| Formula | Space group | System | Theory | Result |
|---|---|---|---|---|
| AgO2 | Fd-3m | - | PBE | formation enthalpy 0.4 eV per atom |
| TaBiSe$_{4}$ | - | 2D sheet | optB88-vdW | density of electronic states g(E) within roughly 0.2 eV on either side of the Fermi level 0.294 states/eV per atom |
| ordered MoS$_{0.75}$Se$_{1.25}$ | P3m1, no. 156 | - | LDA | V/N 19 A^3/atom |
| Cr$_{8}$HfB$_{12}$ | Immm, no. 71 | - | PBE | net spin moment 0.0 μB/atom |